{"formula": "Hf₂TaNbGe₂(100)", "sg": "Immm, no. 71", "case": "7.6 Å film", "xc": "HSE03", "density of electronic states g(E) within roughly 0.2 eV on either side of the Fermi level [states/eV per atom]": 0.899}
{"formula": "Nb₂Ru₆B(111)", "sg": "Fm3̄m, no. 225", "case": "9.1 Å film", "xc": "BEEF-vdW", "computed energy band gap [eV]": 0.00}
{"formula": "MoB-type WB(100)", "case": "4.7 Å film", "xc": "r²SCAN+SOC", "work function φ [eV]": 4.58}
{"formula": "Zr₂NbRh(110)", "sg": "P4/mmm, no. 123", "case": "11.6 Å film", "xc": "HSE06", "density of electronic states g(E) within roughly 0.2 eV on either side of the Fermi level [states/eV per atom]": 0.865}
{"formula": "SrCaNi₄Sn₂", "sg": "P6̄m2, no. 187", "case": "neutral Ca monovacancy (V_Ca), 32-atom cell", "xc": "rev-vdW-DF2", "density of electronic states g(E) within roughly 0.4 eV on either side of the Fermi level [states/eV per atom]": 0.690}
{"formula": "rock-salt HfC", "case": "Pd on the Hf site (Pd_Hf), 25% Pd", "xc": "TPSS", "density of electronic states g(E) within roughly 0.4 eV on either side of the Fermi level [states/eV per atom]": 0.485}
{"formula": "BaCaZn2Sn2", "sg": "P-3m1", "case": "(11-20) surface, 4.7 Å film", "xc": "optPBE-vdW", "density of electronic states g(E) within roughly 0.2 eV on either side of the Fermi level [states/eV per atom]": 0.367}
{"formula": "BeAg₂SnTe₄", "sg": "I4̄, no. 82", "xc": "r2SCAN", "electron band mass [m_e]": 0.23}
{"formula": "BiSO", "sg": "I4/mmm", "case": "(100) surface, 7.8 Å film", "xc": "HSE06", "remark": "doubtful: it includes the strain energy of another functional's geometry", "surface energy γ [J m⁻²]": 0.41}
{"formula": "CaMg₅Al₂", "sg": "C2/m, no. 12", "xc": "BEEF-vdW", "density of electronic states g(E) within roughly 0.4 eV on either side of the Fermi level [states/eV per atom]": 0.374}
{"formula": "BaNi₄O₈", "sg": "R3̄m, no. 166", "case": "Bi on the Ni site (Bi_Ni) (site 1 of 2), 25% Bi", "xc": "PBEsol+DMFT", "largest long-lived d-shell local moment in the paramagnetic state [μ_B]": 1.000, "instantaneous d-shell moment (maximum over sites) [μ_B]": 1.366}
{"formula": "Ba2AuP", "sg": "R-3m", "case": "neutral H interstitial, 28-atom cell", "xc": "HSE06", "computed largest Eg near the Fermi energy [eV]": 1.159, "computed ε(lowest unoccupied) − ε(highest occupied) [eV]": 0.000}
{"formula": "Mg₂SiO₄", "sg": "Cmc2₁, no. 36", "case": "Cr on the Mg site (Cr_Mg) (4-fold site), 1 in 12", "xc": "RS-DDH", "computed largest Eg near the Fermi energy [eV]": 5.583, "computed ε(lowest unoccupied) − ε(highest occupied) [eV]": 5.583, "net spin magnetisation per cell [μ_B]": 4, "maximum local spin moment [μ_B]": 3.270, "measured": "undoped Mg2SiO4 (forsterite, Pnma): band gap = 8.8 eV (298 K, approximate value)"}
{"formula": "In₂Se₅(100)", "sg": "I4/m, no. 87", "case": "3.6 Å film", "xc": "BLYP+D3", "work function φ [eV]": 5.51}
{"formula": "CaGaAl₂", "case": "(001)-oriented film, about 11 Å thick (on the ordered crystal's own axes), with Sn for the outermost Al", "xc": "PBEsol", "remark": "doubtful", "density of electronic states g(E) within roughly 0.2 eV on either side of the Fermi level [states/eV per atom]": 0.387}
{"formula": "Ba₂ZnIn(110)", "sg": "Fm3̄m, no. 225", "case": "5.8 Å film", "xc": "r2SCAN", "work function φ [eV]": 2.46}
{"formula": "Sr₃Ni₃Ga₄(112̄0)", "sg": "R3m, no. 160", "case": "5.1 Å film", "xc": "HSE06", "density of electronic states g(E) within roughly 0.2 eV on either side of the Fermi level [states/eV per atom]": 0.603}
{"formula": "SiGe₂N₄(010)", "sg": "P2₁/m, no. 11", "case": "4.5 Å film", "xc": "PBEsol", "electron affinity (EA) [eV]": 5.53}
{"formula": "NbMo₃Se₆Te₂", "sg": "P3m1, no. 156", "case": "neutral Se monovacancy (V_Se) (site 3 of 6), 36-atom cell", "xc": "HSE06", "density of electronic states g(E) within roughly 0.4 eV on either side of the Fermi level [states/eV per atom]": 0.241}
{"formula": "Rh₂NiAl(110)", "sg": "Fm3̄m, no. 225", "case": "4.2 Å film", "xc": "r2SCAN", "surface energy γ [J m⁻²]": 2.14}
{"formula": "Ba₂Sr₂Zn₃F₁₄", "sg": "P3, no. 143", "xc": "r2SCAN", "remark": "doubtful", "hole effective mass (harmonic mean over directions) [m_e]": 8.802}
{"formula": "BaRhF6", "sg": "R-3m", "case": "Cl substituting for F, 1 in 18", "xc": "r2SCAN", "remark": "doubtful: the reference from which the result counts may be unsound", "substitution energy E_sub [eV]": 1.80}
{"formula": "ordered Sn₀.₂₅Si₀.₇₅(100)", "sg": "Pmmn, no. 59", "case": "6.0 Å film, hydrogen-capped", "xc": "HISS+SOC", "electron affinity (EA) [eV]": 2.99}
{"formula": "LiCdBO₃(110)", "sg": "P1̄, no. 2", "case": "4.4 Å film", "xc": "GAM", "ionization potential [eV]": 5.31}
{"formula": "Zr₄PtCu(110)", "sg": "P4/mmm, no. 123", "case": "4.6 Å film", "xc": "r²SCAN+SOC", "remark": "doubtful: it includes the strain energy of another functional's geometry", "surface energy γ [J m⁻²]": 1.74}
{"formula": "YMn₂Si", "sg": "R3m, no. 160", "xc": "vdW-DF2", "remark": "doubtful: it includes the strain energy of another functional's geometry", "ΔEf [eV per atom]": -0.28}
{"formula": "Pt₄Cu₃Sn", "sg": "I4/mmm, no. 139", "xc": "BEEF-vdW", "density of electronic states g(E) within roughly 0.4 eV on either side of the Fermi level [states/eV per atom]": 0.358}
{"formula": "MnGaGe", "sg": "P4/nmm, no. 129", "xc": "PBEsol", "B0 [GPa]": 131}
{"formula": "Hf₄S(001)", "sg": "P2/c, no. 13", "case": "11.4 Å film", "xc": "PBEsol", "surface energy γ [J m⁻²]": 2.09}
{"formula": "MgNi₄P₂(101̄1)", "sg": "R3̄m, no. 166", "case": "9.7 Å film", "xc": "PBEsol", "work function φ [eV]": 4.63}
{"formula": "hcp Ni", "sg": "P63/mmc", "case": "Cu substituting for Ni, 1 in 36", "xc": "PBEsol", "substitution energy E_sub [eV]": 0.16}
{"formula": "PdAu₂Sn₄(110)", "sg": "C2/m, no. 12", "case": "7.8 Å film", "xc": "HSE06", "density of electronic states g(E) within roughly 0.2 eV on either side of the Fermi level [states/eV per atom]": 0.362}